{"compound": "gaseous InH3(C2H4)⁺", "system": "doublet, rearranged, cation of: (ethylene)trihydridoindium", "method": "ωB97X-D3(BJ)", "minimum In-H distance [Å]": 1.669, "minimum In-C distance [Å]": 2.497}
{"compound": "gaseous InH2(OEt)", "method": "PBE0-D3(BJ)", "d_min(In-H), central atom to ligand [Å]": 1.704, "longest center-to-ligand In-H distance [Å]": 1.715, "In-O bond length (central atom to ligand) [Å]": 1.989, "IAO charge on the central In [e]": 0.84, "atoms-in-molecules (AIM) charge of the central In atom [e]": 1.32}